- monoclinic Ti₄Ir₇Co [C2/m, #12]: PBEsol density of states within about 0.4 eV of the Fermi level 1.233 states/eV per atom
- hexagonal YFe₂ [P6₃/mmc, #194], +2.25% (0001) biaxial strain, out-of-plane dimension fixed: PBE density of states within about 0.4 eV of the Fermi level 1.035 states/eV per atom, spin polarisation near the Fermi level -24.37 %, largest spin moment on one atom 1.990 μB [lab value: unstrained YFe2 (MgCu2 type, Fd-3m): ordered moment 1.77 μB (for Fe)]